compound & method & relative energy vs. the Pca21 polymorph [meV/atom] \\
\hline
monoclinic HfO₂ & MACE-MPA-0+D3(BJ) (machine-learned potential) & -14.34 \\